Relaxed structures from a DFT study of a vacancy of Ge next to interstitial F in Ge (Fd-3m)

They can include metastable forms and reference structures, such as a clean host or a free molecule. Learned potentials proposed many of the starting structures, and made any amorphous part.

A periodic cell (FGe255, net moment 1 μB), relaxed in r2SCAN:
256
Lattice="-11.3521 11.3521 11.3521 11.3521 -11.3521 11.3521 11.3521 11.3521 -11.3521" pbc="T T T"
Ge 11.342 11.355 -8.514
Ge 12.767 7.101 -7.103
Ge 9.925 9.936 -7.092
Ge 8.51 5.677 -5.677
Ge 5.673 8.525 -5.674
Ge 11.348 8.515 -5.677
Ge 8.5 11.352 -5.673
Ge 5.673 14.177 -5.672
Ge 7.095 4.256 -4.256
Ge 4.254 7.097 -4.254
Ge 9.929 7.096 -4.258
Ge 15.604 7.08 -4.25
Ge 7.092 9.932 -4.25
Ge 12.769 9.931 -4.256
Ge 9.929 12.771 -4.254
Ge 7.093 15.604 -4.255
Ge 4.251 12.774 -4.243
Ge 8.517 2.837 -2.838
Ge 17.02 5.649 -2.826
Ge 5.676 5.674 -2.837
Ge 11.351 5.674 -2.846
Ge 2.831 8.509 -2.833
Ge 8.513 8.512 -2.834
Ge 14.188 8.508 -2.838
Ge 11.351 11.349 -2.836
Ge 5.673 11.352 -2.831
Ge 2.834 14.191 -2.825
Ge 12.832 1.418 -1.406
Ge 15.606 4.192 -1.406
Ge 4.254 4.254 -1.418
Ge 9.942 4.251 -1.421
Ge 7.095 7.09 -1.417
Ge 12.774 7.083 -1.421
Ge 4.253 9.928 -1.415
Ge 9.935 9.929 -1.417
Ge 1.413 12.766 -1.412
Ge 7.097 12.772 -1.415
Ge 4.259 15.612 -1.412
Ge 1.418 18.452 -1.408
Ge 2.833 0.011 0.008
Ge 8.521 0.004 0.003
Ge 14.478 0.214 0.001
Ge 16.813 2.547 0.001
Ge 5.676 2.832 -0.001
Ge 11.366 2.824 -0.01
Ge 2.832 5.669 0.001
Ge 8.518 5.67 0
Ge 14.201 5.659 -0.01
Ge 5.674 8.509 0.001
Ge 11.355 8.507 0
Ge 2.828 11.34 0.002
Ge 8.516 11.351 0.001
Ge -0.005 14.186 0.005
Ge 5.684 14.196 0.002
Ge 2.839 17.029 0.004
Ge -0.002 19.867 0.004
Ge 1.413 -1.413 1.421
Ge 7.1 -1.416 1.42
Ge 12.933 -1.269 1.389
Ge 4.255 1.422 1.427
Ge 9.94 1.425 1.422
Ge 21.266 1.409 1.415
Ge 18.294 4.093 1.39
Ge 1.41 4.251 1.419
Ge 7.095 4.251 1.416
Ge 12.724 4.301 1.412
Ge 4.252 7.089 1.417
Ge 9.916 7.109 1.42
Ge 15.599 7.085 1.422
Ge 1.398 9.912 1.418
Ge 7.089 9.936 1.416
Ge 4.255 12.77 1.418
Ge 1.42 15.605 1.418
Ge -1.413 18.438 1.42
F 15.077 1.964 2.177
Ge 2.835 -2.832 2.834
Ge 8.525 -2.83 2.839
Ge 14.205 -2.805 2.831
Ge 5.677 -0.003 2.841
Ge 11.383 0.014 2.824
Ge 17.017 0.011 2.751
Ge 2.831 2.838 2.842
Ge 8.514 2.836 2.841
Ge 19.831 2.82 2.832
Ge 17.01 5.642 2.824
Ge -0.015 5.665 2.837
Ge 5.673 5.668 2.831
Ge 2.831 8.507 2.834
Ge 8.504 8.521 2.838
Ge 14.188 8.511 2.84
Ge -0.007 11.346 2.836
Ge 5.673 11.352 2.835
Ge 2.838 14.187 2.836
Ge 0.003 17.022 2.837
Ge -2.828 19.853 2.842
Ge 11.323 5.702 2.852
Ge 13.98 3.046 3.091
Ge 12.779 -4.239 4.247
Ge 9.953 -1.413 4.247
Ge 15.634 -1.39 4.233
Ge 18.416 1.391 4.235
Ge -1.44 4.246 4.247
Ge 7.089 7.088 4.246
Ge 9.937 9.936 4.246
Ge 7.094 12.774 4.25
Ge -1.428 15.61 4.249
Ge 7.099 -4.255 4.256
Ge 18.441 -4.252 4.26
Ge 4.254 -1.423 4.261
Ge 1.412 1.418 4.259
Ge 7.095 1.415 4.259
Ge 4.255 4.256 4.258
Ge 9.918 4.261 4.269
Ge 1.411 7.09 4.254
Ge 12.764 7.107 4.269
Ge -1.424 9.926 4.256
Ge 4.251 9.93 4.25
Ge -4.256 12.771 4.261
Ge 1.415 12.767 4.251
Ge 4.258 15.61 4.251
Ge 12.691 1.419 4.354
Ge 15.606 4.337 4.357
Ge 8.513 -5.677 5.675
Ge 14.188 -5.666 5.674
Ge 5.675 -2.846 5.681
Ge 11.356 -2.836 5.675
Ge 2.834 -0.001 5.676
Ge 8.521 -0.003 5.674
Ge 14.2 0 5.679
Ge -0.013 2.837 5.674
Ge 5.673 2.834 5.676
Ge 11.297 2.856 5.742
Ge -2.843 5.669 5.675
Ge 2.833 5.675 5.675
Ge 8.503 5.68 5.681
Ge 14.169 5.73 5.744
Ge -0.002 8.512 5.675
Ge 5.673 8.503 5.658
Ge 11.345 8.522 5.681
Ge -2.833 11.35 5.681
Ge 2.839 11.354 5.67
Ge 8.521 11.352 5.658
Ge -5.678 14.191 5.677
Ge -0.01 14.19 5.662
Ge 5.671 14.186 5.67
Ge 2.835 17.035 5.662
Ge 12.765 -7.092 7.094
Ge 9.93 -4.259 7.096
Ge 7.095 -1.426 7.095
Ge 12.774 -1.421 7.097
Ge 4.253 1.417 7.095
Ge 9.898 1.414 7.135
Ge 1.413 4.26 7.094
Ge 7.087 4.254 7.098
Ge 12.758 4.267 7.127
Ge -7.093 7.129 7.136
Ge -1.42 7.095 7.096
Ge 4.258 7.097 7.092
Ge 9.931 7.094 7.096
Ge -4.253 9.93 7.095
Ge 1.423 9.937 7.093
Ge 7.112 9.913 7.054
Ge -7.096 12.772 7.095
Ge -1.407 12.773 7.101
Ge 4.258 12.767 7.094
Ge 9.927 12.767 7.092
Ge 1.406 15.619 7.064
Ge 7.088 15.602 7.093
Ge 14.187 -8.512 8.512
Ge 11.338 -5.683 8.519
Ge 8.506 -2.851 8.52
Ge 5.674 -0.003 8.513
Ge 11.348 -0.008 8.52
Ge -2.836 2.842 8.52
Ge 2.833 2.838 8.512
Ge 8.489 2.84 8.539
Ge -5.672 5.677 8.52
Ge 0.004 5.686 8.519
Ge 5.672 5.674 8.512
Ge 11.341 5.684 8.534
Ge -8.519 8.537 8.539
Ge -2.828 8.519 8.52
Ge 2.841 8.521 8.51
Ge 8.514 8.511 8.506
Ge 5.706 11.318 8.465
Ge -5.676 11.351 8.513
Ge 0.023 11.357 8.525
Ge 2.816 14.208 8.478
Ge 8.503 14.184 8.511
Ge 12.766 -9.929 9.933
Ge 9.91 -7.109 9.941
Ge 7.079 -4.281 9.941
Ge 12.76 -4.267 9.937
Ge 4.257 -1.425 9.932
Ge 9.923 -1.431 9.938
Ge 1.419 1.419 9.934
Ge 7.077 1.415 9.948
Ge -1.413 4.265 9.937
Ge 4.25 4.259 9.933
Ge 9.925 4.255 9.945
Ge -4.249 7.102 9.938
Ge 1.43 7.114 9.94
Ge 7.098 7.087 9.925
Ge -7.094 9.948 9.948
Ge -1.399 9.945 9.94
Ge 4.284 9.946 9.915
Ge 9.938 9.926 9.925
Ge 7.079 12.739 9.915
Ge -4.254 12.768 9.932
Ge 5.69 8.512 11.334
Ge 8.513 11.334 11.334
Ge 11.34 -8.521 11.356
Ge 8.426 -5.762 11.364
Ge 11.318 -2.872 11.355
Ge 5.669 -2.848 11.355
Ge 2.84 -0.003 11.351
Ge 8.507 -0.005 11.355
Ge 0.004 2.841 11.353
Ge 5.662 2.84 11.359
Ge -2.807 5.707 11.355
Ge 2.842 5.685 11.356
Ge 8.51 5.675 11.356
Ge -5.674 8.518 11.355
Ge 0.083 8.599 11.364
Ge 9.88 -4.309 12.771
Ge 1.422 -1.423 12.768
Ge 7.089 -1.427 12.772
Ge -1.416 1.421 12.769
Ge 4.251 1.418 12.779
Ge 9.926 1.415 12.772
Ge -4.24 4.275 12.77
Ge 1.422 4.263 12.771
Ge 7.085 4.26 12.773
Ge -7.094 7.099 12.772
Ge -1.37 7.145 12.771
Ge 4.264 7.111 12.767
Ge 7.111 9.914 12.766
Ge 8.502 -2.852 14.191
Ge 0.005 0 14.183
Ge 5.676 -0.004 14.193
Ge -2.834 2.842 14.186
Ge 2.835 2.841 14.194
Ge 8.505 2.838 14.186
Ge -5.673 5.68 14.188
Ge 0.008 5.688 14.189
Ge 5.67 5.683 14.191
Ge 7.086 -4.28 15.599
Ge 4.258 -1.422 15.611
Ge 1.417 1.418 15.61
Ge -1.417 4.262 15.606
Ge 4.255 4.261 15.611
Ge 5.675 -2.848 17.026
Ge 2.839 0 17.028
Ge -0.003 2.84 17.027
Ge 1.419 -1.414 18.45
Ge -0.001 0.001 19.864

A periodic cell (FGe255, charge -1, net moment 2 μB), relaxed in r2SCAN:
256
Lattice="-11.3521 11.3521 11.3521 11.3521 -11.3521 11.3521 11.3521 11.3521 -11.3521" pbc="T T T"
Ge 8.519 8.524 -8.517
Ge 7.099 7.1 -7.098
Ge 12.77 7.092 -7.092
Ge 9.944 9.934 -7.098
Ge 7.137 12.787 -7.137
Ge 8.511 5.677 -5.674
Ge 5.677 8.515 -5.676
Ge 11.35 8.512 -5.674
Ge 8.519 11.357 -5.691
Ge 5.699 14.188 -5.697
Ge 7.089 4.258 -4.254
Ge 12.771 4.254 -4.254
Ge 4.258 7.093 -4.254
Ge 9.933 7.093 -4.255
Ge 15.599 7.101 -4.263
Ge 7.1 9.938 -4.264
Ge 12.769 9.93 -4.255
Ge 4.271 12.775 -4.269
Ge 8.509 2.837 -2.836
Ge 14.192 2.836 -2.837
Ge 5.667 5.668 -2.83
Ge 11.351 5.675 -2.836
Ge 17.013 5.685 -2.846
Ge 2.836 8.505 -2.83
Ge 8.512 8.514 -2.84
Ge 14.183 8.516 -2.835
Ge 5.679 11.352 -2.842
Ge 2.846 14.19 -2.845
Ge 2.757 2.797 -2.74
Ge 7.085 1.423 -1.416
Ge 12.773 1.417 -1.419
Ge 18.472 1.409 -1.395
Ge 4.233 4.252 -1.418
Ge 9.93 4.259 -1.42
Ge 15.61 4.257 -1.418
Ge 1.42 7.08 -1.404
Ge 7.09 7.094 -1.42
Ge 12.77 7.094 -1.415
Ge 4.258 9.931 -1.421
Ge 9.932 9.934 -1.42
Ge 1.425 12.772 -1.42
Ge 7.097 12.771 -1.422
Ge 4.258 15.61 -1.421
Ge 1.416 18.455 -1.416
Ge 1.284 1.518 -1.167
Ge 2.829 0 0
Ge 8.511 0.003 -0.005
Ge 14.197 0.001 0
Ge 19.956 0.059 0.042
Ge 5.657 2.834 0.005
Ge 11.353 2.843 -0.004
Ge 17.038 2.842 -0.004
Ge 2.78 5.602 0.031
Ge 8.509 5.676 0.001
Ge 14.192 5.677 0.003
Ge 5.663 8.501 0.002
Ge 11.35 8.515 0.001
Ge 2.84 11.35 0
Ge 8.511 11.349 0
Ge 0 14.192 -0.001
Ge 5.677 14.189 -0.002
Ge 2.837 17.031 -0.004
Ge 0.005 19.882 0.005
Ge -1.151 1.533 1.274
Ge 1.343 4.058 1.348
Ge 1.438 -1.424 1.44
Ge 12.775 -1.418 1.417
Ge 18.481 -1.388 1.406
Ge 4.257 1.398 1.433
Ge 9.93 1.428 1.409
Ge 15.619 1.421 1.417
Ge 7.086 4.255 1.414
Ge 12.773 4.258 1.422
Ge -1.402 7.08 1.421
Ge 4.227 7.069 1.407
Ge 9.931 7.095 1.42
Ge 1.418 9.929 1.417
Ge 7.089 9.926 1.418
Ge -1.419 12.772 1.424
Ge 4.259 12.77 1.419
Ge 1.416 15.612 1.415
Ge -1.415 18.455 1.416
Ge 14.196 -2.837 2.838
Ge -0.004 0.005 2.826
Ge 5.685 -0.004 2.842
Ge 11.355 0.016 2.822
Ge 17.047 0.005 2.832
Ge -2.736 2.794 2.756
Ge 2.846 2.829 2.848
Ge 8.511 2.843 2.834
Ge 14.197 2.839 2.837
Ge 0.032 5.604 2.785
Ge 5.665 5.674 2.834
Ge 11.353 5.681 2.842
Ge -2.829 8.505 2.836
Ge 2.834 8.502 2.834
Ge 8.513 8.514 2.84
Ge 0.001 11.35 2.839
Ge 5.678 11.35 2.84
Ge -2.844 14.19 2.845
Ge 2.83 14.189 2.83
Ge -0.003 17.031 2.837
Ge 5.675 17.025 2.83
Ge 2.844 19.854 2.843
Ge 9.931 -1.394 4.233
Ge -1.419 4.252 4.234
Ge 1.408 7.07 4.229
Ge 4.244 15.612 4.243
Ge 12.776 -4.258 4.26
Ge 4.258 -1.42 4.258
Ge 15.618 -1.413 4.252
Ge 1.432 1.396 4.258
Ge 7.097 1.423 4.258
Ge 12.775 1.422 4.256
Ge 4.262 4.251 4.262
Ge 9.933 4.258 4.255
Ge 15.616 4.259 4.255
Ge -4.253 7.093 4.258
Ge 7.09 7.093 4.253
Ge 12.771 7.103 4.266
Ge -1.42 9.931 4.258
Ge 4.254 9.928 4.254
Ge 9.933 9.934 4.263
Ge -4.268 12.775 4.27
Ge 1.419 12.77 4.258
Ge 7.1 12.768 4.262
Ge -1.42 15.61 4.258
Ge 11.357 -2.798 5.638
Ge 14.187 -5.684 5.69
Ge 5.674 -2.835 5.674
Ge 2.842 -0.005 5.685
Ge 8.517 0.011 5.672
Ge 14.197 0.002 5.674
Ge 0.006 2.834 5.657
Ge 5.683 2.841 5.683
Ge 11.355 2.841 5.674
Ge -2.829 5.669 5.668
Ge 2.835 5.674 5.666
Ge 8.514 5.678 5.676
Ge 14.194 5.678 5.676
Ge -5.676 8.515 5.676
Ge 0.003 8.502 5.664
Ge 5.677 8.515 5.676
Ge 11.356 8.528 5.692
Ge 2.841 11.35 5.677
Ge -2.841 11.352 5.678
Ge 8.524 11.355 5.69
Ge -5.697 14.188 5.698
Ge -0.002 14.189 5.677
Ge 5.655 14.19 5.653
Ge 2.831 17.025 5.675
Ge 9.918 -4.193 7.034
Ge 12.773 -7.112 7.117
Ge 7.088 -1.403 7.088
Ge 12.777 -1.419 7.096
Ge -1.415 1.423 7.085
Ge 4.258 1.423 7.096
Ge 9.938 1.422 7.096
Ge -4.254 4.258 7.089
Ge 1.415 4.255 7.086
Ge 7.101 4.258 7.101
Ge 12.774 4.26 7.095
Ge -7.097 7.1 7.098
Ge -1.42 7.095 7.09
Ge 4.255 7.093 7.091
Ge 9.933 7.098 7.095
Ge -4.264 9.938 7.099
Ge 1.419 9.927 7.089
Ge 7.1 9.931 7.099
Ge -7.137 12.787 7.135
Ge -1.421 12.771 7.097
Ge 4.264 12.769 7.099
Ge 7.06 15.62 7.059
Ge 11.354 -5.584 8.423
Ge 8.504 -2.815 8.504
Ge -0.004 0.003 8.51
Ge 5.673 0.011 8.516
Ge 11.356 0.002 8.513
Ge -2.835 2.837 8.508
Ge 2.835 2.843 8.511
Ge 8.519 2.84 8.519
Ge -5.674 5.676 8.511
Ge 0.001 5.677 8.509
Ge 5.677 5.678 8.514
Ge 11.355 5.68 8.515
Ge -8.516 8.523 8.518
Ge -2.839 8.515 8.511
Ge 2.842 8.515 8.513
Ge 8.521 8.517 8.52
Ge 0.001 11.349 8.511
Ge -5.691 11.357 8.519
Ge 5.692 11.356 8.524
Ge 8.459 14.18 8.458
Ge 9.705 -6.834 9.697
Ge 7.041 -4.199 9.918
Ge 4.236 -1.396 9.931
Ge 9.933 -1.414 9.932
Ge 1.411 1.427 9.93
Ge 7.097 1.422 9.937
Ge -1.418 4.258 9.929
Ge 4.256 4.259 9.932
Ge 9.936 4.261 9.935
Ge -4.253 7.092 9.933
Ge 1.42 7.095 9.931
Ge 7.096 7.098 9.933
Ge -7.096 9.933 9.943
Ge -1.42 9.934 9.932
Ge 4.264 9.934 9.932
Ge 9.932 9.948 9.933
F 10.801 -7.76 10.756
Ge 11.348 -2.839 11.348
Ge -5.672 8.511 11.35
Ge 0.002 8.516 11.35
Ge 8.432 -5.591 11.356
Ge 5.643 -2.801 11.356
Ge 2.825 0.014 11.355
Ge 8.514 0.002 11.356
Ge -0.002 2.842 11.352
Ge 5.675 2.841 11.354
Ge -2.834 5.674 11.351
Ge 2.843 5.682 11.353
Ge 8.516 5.68 11.354
Ge 5.694 8.529 11.355
Ge 7.12 -7.114 12.775
Ge 4.262 -4.258 12.775
Ge 1.418 -1.418 12.774
Ge 7.098 -1.419 12.776
Ge -1.418 1.416 12.772
Ge 4.257 1.421 12.774
Ge -4.254 4.254 12.77
Ge 1.423 4.258 12.772
Ge 7.096 4.26 12.773
Ge -7.092 7.092 12.768
Ge -1.414 7.094 12.769
Ge 4.267 7.104 12.769
Ge -4.254 9.931 12.769
Ge 5.691 -5.685 14.186
Ge 2.84 -2.837 14.195
Ge 0 0.001 14.195
Ge 5.676 0.001 14.196
Ge -2.837 2.836 14.191
Ge 2.838 2.839 14.196
Ge 0.004 5.677 14.191
Ge 5.677 5.679 14.193
Ge -2.834 8.517 14.182
Ge 4.253 -1.414 15.617
Ge 1.418 1.421 15.617
Ge -1.418 4.258 15.609
Ge 4.256 4.26 15.615
Ge -4.263 7.101 15.597
Ge 2.833 0.005 17.045
Ge -0.004 2.842 17.035
Ge -2.846 5.686 17.011
Ge 1.408 -1.391 18.478
Ge -1.395 1.41 18.469
Ge 0.039 0.053 19.95

A periodic cell (FGe255, charge -1), relaxed in r2SCAN:
256
Lattice="-11.3521 11.3521 11.3521 11.3521 -11.3521 11.3521 11.3521 11.3521 -11.3521" pbc="T T T"
Ge 12.765 9.933 -9.926
Ge 14.188 8.512 -8.511
Ge 11.336 11.36 -8.525
Ge 12.769 7.09 -7.088
Ge 9.911 9.94 -7.111
Ge 8.412 11.369 -5.785
Ge 8.513 5.679 -5.678
Ge 14.192 5.672 -5.66
Ge 11.339 8.518 -5.684
Ge 7.104 4.255 -4.253
Ge 9.935 7.092 -4.257
Ge 7.082 9.941 -4.287
Ge 12.763 9.934 -4.266
Ge 9.873 12.767 -4.321
Ge 7.085 15.591 -4.291
Ge 12.794 4.237 -4.225
Ge 8.508 8.52 -2.855
Ge 5.672 11.355 -2.852
Ge 11.315 11.354 -2.878
Ge 8.504 14.19 -2.857
Ge 5.68 17.022 -2.853
Ge 2.835 2.83 -2.83
Ge 8.533 2.838 -2.828
Ge 14.239 2.847 -2.779
Ge 5.677 5.677 -2.843
Ge 11.364 5.672 -2.835
Ge 17.02 5.679 -2.824
Ge 14.186 8.514 -2.844
Ge 2.839 14.192 -2.841
Ge 1.41 1.419 -1.411
Ge 7.105 1.42 -1.416
Ge 18.42 1.495 -1.392
Ge 9.966 4.239 -1.409
Ge 15.719 4.202 -1.358
Ge 4.256 4.259 -1.421
Ge 7.101 7.092 -1.426
Ge 12.786 7.086 -1.415
Ge 4.262 9.931 -1.426
Ge 9.927 9.934 -1.43
Ge 1.426 12.766 -1.421
Ge 7.092 12.772 -1.429
Ge 4.26 15.611 -1.423
Ge 1.418 18.454 -1.409
Ge 12.979 1.382 -1.244
Ge 2.832 0.005 0.009
Ge 8.528 0.003 0.004
Ge 5.679 2.84 -0.003
Ge 11.402 2.813 0.016
Ge 2.833 5.674 0
Ge 8.529 5.669 -0.004
Ge 14.233 5.659 -0.022
Ge 0.003 8.516 0.003
Ge 5.678 8.51 -0.003
Ge 11.355 8.514 -0.009
Ge 2.847 11.351 -0.001
Ge 8.51 11.353 -0.006
Ge 0.009 14.18 0.002
Ge 5.679 14.192 -0.003
Ge 2.84 17.028 0
Ge 16.841 2.583 0.178
Ge 14.531 -0.026 0.258
Ge 18.381 4.198 1.309
Ge 12.836 -1.405 1.431
Ge 4.256 1.426 1.419
Ge 9.947 1.421 1.428
Ge 21.255 1.414 1.407
Ge 1.408 4.256 1.417
Ge 7.099 4.259 1.415
Ge 12.72 4.342 1.411
Ge 4.254 7.094 1.417
Ge 9.907 7.127 1.416
Ge 1.424 9.935 1.418
Ge 7.082 9.944 1.417
Ge -1.415 12.767 1.424
Ge 4.257 12.777 1.42
Ge 9.927 12.771 1.416
Ge 1.422 15.607 1.42
F 14.846 1.861 2.181
Ge 16.767 -0.03 2.499
Ge 8.517 -2.84 2.838
Ge 5.677 -0.001 2.828
Ge 11.366 -0.005 2.838
Ge 2.831 2.841 2.836
Ge 8.517 2.84 2.837
Ge 19.805 2.845 2.789
Ge -0.018 5.671 2.835
Ge 5.676 5.675 2.835
Ge -2.833 8.514 2.842
Ge 2.835 8.511 2.84
Ge 8.496 8.533 2.841
Ge 0.008 11.352 2.844
Ge 5.667 11.356 2.843
Ge -2.831 14.186 2.846
Ge 2.84 14.192 2.845
Ge 8.505 14.183 2.841
Ge 0.001 17.026 2.841
Ge 11.315 5.728 2.85
Ge 13.918 3.073 3.11
Ge 18.271 1.379 4.049
Ge 15.599 -1.408 4.196
Ge 7.097 1.414 4.25
Ge -1.453 4.237 4.233
Ge 7.097 -4.256 4.258
Ge 18.44 -4.252 4.251
Ge 4.258 -1.416 4.251
Ge 9.941 -1.422 4.255
Ge 1.409 1.418 4.251
Ge 4.256 4.255 4.255
Ge 9.917 4.272 4.264
Ge 15.616 4.341 4.308
Ge 1.411 7.09 4.258
Ge 7.085 7.101 4.257
Ge 12.764 7.124 4.264
Ge -1.411 9.934 4.265
Ge 4.25 9.933 4.263
Ge 9.928 9.943 4.257
Ge -4.235 12.767 4.28
Ge 1.425 12.77 4.267
Ge 7.087 12.771 4.266
Ge -1.412 15.606 4.267
Ge 4.259 15.608 4.267
Ge 12.656 1.425 4.372
Ge 17.011 2.812 5.626
Ge 8.509 -5.68 5.679
Ge 5.673 -2.834 5.671
Ge 11.351 -2.85 5.677
Ge 17.011 -2.825 5.653
Ge 2.831 0 5.668
Ge 8.514 -0.003 5.674
Ge 14.19 -0.006 5.662
Ge -0.021 2.839 5.659
Ge 5.674 2.828 5.667
Ge -2.842 5.672 5.664
Ge 2.835 5.674 5.675
Ge 8.501 5.684 5.68
Ge 14.177 5.728 5.713
Ge -5.667 8.514 5.673
Ge 0.007 8.518 5.689
Ge 5.674 8.517 5.68
Ge 11.345 8.53 5.683
Ge -2.798 11.354 5.713
Ge 2.849 11.36 5.692
Ge 8.516 11.355 5.679
Ge -5.669 14.186 5.682
Ge 0.016 14.191 5.696
Ge 5.675 14.19 5.693
Ge 11.273 2.862 5.755
Ge 7.096 -7.088 7.108
Ge 12.768 -7.105 7.104
Ge 4.264 -4.254 7.096
Ge 9.93 -4.259 7.098
Ge 15.607 -4.255 7.084
Ge 7.094 -1.419 7.091
Ge 12.773 -1.422 7.087
Ge 4.252 1.415 7.09
Ge 9.887 1.413 7.141
Ge 15.6 1.421 7.081
Ge 7.089 4.244 7.088
Ge 1.408 4.254 7.088
Ge 12.764 4.272 7.112
Ge -7.093 7.127 7.121
Ge -1.42 7.092 7.093
Ge 4.258 7.092 7.098
Ge 9.932 7.097 7.095
Ge -4.246 9.934 7.101
Ge 1.435 9.94 7.117
Ge 7.099 9.933 7.096
Ge -7.093 12.771 7.101
Ge 4.269 12.766 7.124
Ge -1.355 12.767 7.155
Ge 11.349 -5.68 8.519
Ge 8.514 -2.832 8.514
Ge 14.19 -2.84 8.512
Ge 5.672 -0.001 8.512
Ge 11.354 -0.003 8.515
Ge 2.829 2.834 8.507
Ge 8.486 2.837 8.542
Ge 0.002 5.679 8.515
Ge 5.673 5.655 8.502
Ge 11.348 5.684 8.527
Ge -8.518 8.534 8.532
Ge -2.821 8.521 8.52
Ge 2.85 8.516 8.525
Ge 8.516 8.508 8.512
Ge -5.67 11.353 8.518
Ge 5.719 11.36 8.531
Ge 8.517 14.182 8.511
Ge 0.109 11.37 8.616
Ge 9.92 -7.088 9.932
Ge 7.1 -4.253 9.927
Ge 12.77 -4.256 9.931
Ge 4.254 -1.421 9.93
Ge 9.937 -1.419 9.934
Ge 1.396 1.415 9.91
Ge 7.078 1.414 9.95
Ge 4.25 4.25 9.932
Ge 9.94 4.244 9.939
Ge -1.423 4.255 9.924
Ge 7.117 7.046 9.911
Ge -4.25 7.092 9.927
Ge 1.426 7.1 9.94
Ge -7.093 9.945 9.946
Ge -1.388 9.942 9.946
Ge 4.307 9.917 9.937
Ge 9.931 9.934 9.93
Ge 2.829 -0.001 11.34
Ge -0.006 2.834 11.345
Ge -5.673 8.51 11.349
Ge 5.716 8.459 11.313
Ge 8.495 11.36 11.31
Ge 11.334 -8.514 11.353
Ge 8.496 -5.677 11.36
Ge 5.677 -2.839 11.35
Ge 8.516 -0.002 11.356
Ge 5.667 2.835 11.361
Ge -2.832 5.678 11.351
Ge 2.84 5.673 11.356
Ge 8.526 5.655 11.355
Ge 0.026 8.53 11.369
Ge 11.347 8.518 11.354
Ge 7.092 9.916 12.724
Ge 4.256 -4.255 12.772
Ge 9.929 -4.256 12.763
Ge 1.416 -1.416 12.767
Ge 7.097 -1.421 12.774
Ge 4.253 1.415 12.774
Ge 7.096 4.25 12.778
Ge -4.255 4.259 12.772
Ge 1.417 4.251 12.767
Ge -7.094 7.094 12.773
Ge -1.406 7.099 12.773
Ge 4.26 7.098 12.768
Ge 9.93 7.091 12.77
Ge -4.251 9.931 12.766
Ge 5.697 -5.694 14.147
Ge 2.841 -2.83 14.187
Ge -0.001 0.002 14.186
Ge 5.688 -0.001 14.199
Ge 2.839 2.835 14.189
Ge -5.676 5.674 14.194
Ge -0.012 5.657 14.191
Ge 5.672 5.673 14.188
Ge 2.811 8.47 14.218
Ge 8.504 8.514 14.178
Ge 7.09 -4.266 15.594
Ge 4.261 -1.416 15.612
Ge 1.422 1.418 15.606
Ge -1.428 4.247 15.611
Ge 4.261 4.251 15.611
Ge 1.405 7.055 15.623
Ge 2.841 0.002 17.029
Ge 0.004 2.833 17.023
Ge 2.836 5.657 17.04
Ge -1.415 1.427 18.442
Ge 1.419 -1.409 18.452
Ge -0.004 0.003 19.864
